Simulation summary

NiCaAs (No. 109) | r2SCAN | absolute value of eQV_zz/h at the nickel nucleus 9.49 MHz | highest-frequency Ni NQR line 4.77 MHz | arsenic electric field gradient (Vzz) 1.61 ×10²¹ V/m² | ηQ(As) 0.64 | absolute value of eQV_zz/h at the arsenic nucleus 12.1 MHz | highest-frequency As NQR line 6.44 MHz
Ti₄MgO₈ (No. 216) | r²SCAN+U | absolute value of eQV_zz/h at the titanium nucleus 19.5 MHz | highest-frequency Ti NQR line 4.15 MHz
ZnPd₅Zr (No. 123) | r2SCAN | absolute value of eQV_zz/h at the zinc nucleus 4.22 MHz | highest-frequency Zn NQR line 1.27 MHz
Sr2PdAu3Sb4 (P-4m2) | r²SCAN+rVV10 | absolute value of eQV_zz/h at the palladium nucleus 14.1 MHz | highest-frequency Pd NQR line 4.24 MHz
AlIr₂TiSr (No. 119) | r2SCAN | absolute value of eQV_zz/h at the titanium nucleus 15.1 MHz | highest-frequency Ti NQR line 3.23 MHz | aluminum electric field gradient (Vzz) 0.66 ×10²¹ V/m² | ηQ(Al) 0.00 | absolute value of eQV_zz/h at the aluminum nucleus 2.33 MHz | highest-frequency Al NQR line 0.699 MHz
SnBiCsS₃ (No. 11) | r²SCAN+rVV10 | absolute value of eQV_zz/h at the bismuth nucleus 35.2 MHz | highest-frequency Bi NQR line 5.38 MHz | tin electric field gradient (Vzz) -15.5 ×10²¹ V/m² | ηQ(Sn) 0.02
BiScV2O8 (P-3m1) | r2SCAN | absolute value of eQV_zz/h at the scandium nucleus 17.7 MHz | highest-frequency Sc NQR line 3.79 MHz | vanadium electric field gradient (Vzz) 1.20 ×10²¹ V/m² | ηQ(V) 0.00 | absolute value of eQV_zz/h at the vanadium nucleus 1.51 MHz | highest-frequency V NQR line 0.323 MHz
Ba2Ir4Sn3Sb (P-4m2) | r2SCAN | absolute value of eQV_zz/h at the antimony nucleus 172 MHz | highest-frequency Sb NQR line 51.5 MHz
GaMn₂NaSe₄ (No. 31) | r²SCAN+rVV10 | absolute value of eQV_zz/h at the manganese nucleus 12.7 MHz | highest-frequency Mn NQR line 3.63 MHz | gallium electric field gradient (Vzz) 0.42 ×10²¹ V/m² | ηQ(Ga) 0.85 | absolute value of eQV_zz/h at the gallium nucleus 1.74 MHz | highest-frequency Ga NQR line 0.970 MHz
CuMo₃O₁₀·H₂O (No. 62) | r²SCAN+U | absolute value of eQV_zz/h at the hydrogen nucleus 0.259 MHz | highest-frequency H NQR line 0.202 MHz
V₂Nb₂TiB₆ (No. 65) | r2SCAN | absolute value of eQV_zz/h at the niobium nucleus 17.3 MHz | highest-frequency Nb NQR line 2.87 MHz | vanadium electric field gradient (Vzz) 1.40 ×10²¹ V/m² | ηQ(V) 0.28 | absolute value of eQV_zz/h at the vanadium nucleus 1.77 MHz | highest-frequency V NQR line 0.375 MHz
CrFeYO₅ (No. 14) | r²SCAN+U | absolute value of eQV_zz/h at the chromium nucleus 27.3 MHz | highest-frequency Cr NQR line 13.7 MHz
BaKAsS₄ (No. 11) | r²SCAN+rVV10 | absolute value of eQV_zz/h at the barium nucleus 40.9 MHz | highest-frequency Ba NQR line 20.5 MHz | arsenic electric field gradient (Vzz) 3.29 ×10²¹ V/m² | ηQ(As) 0.01 | absolute value of eQV_zz/h at the arsenic nucleus 24.8 MHz | highest-frequency As NQR line 12.4 MHz
Bi₂PtLi (No. 164) | r2SCAN | absolute value of eQV_zz/h at the bismuth nucleus 104 MHz | highest-frequency Bi NQR line 17.3 MHz
IrMnBiO₆ (No. 102) | r²SCAN+U | absolute value of eQV_zz/h at the manganese nucleus 11.5 MHz | highest-frequency Mn NQR line 3.18 MHz
BeBiCsTe₃ (No. 11) | r²SCAN+rVV10 | absolute value of eQV_zz/h at the bismuth nucleus 41.0 MHz | highest-frequency Bi NQR line 6.76 MHz | beryllium electric field gradient (Vzz) -0.158 ×10²¹ V/m² | ηQ(Be) 0.45 | absolute value of eQV_zz/h at the beryllium nucleus 0.202 MHz | highest-frequency Be NQR line 0.104 MHz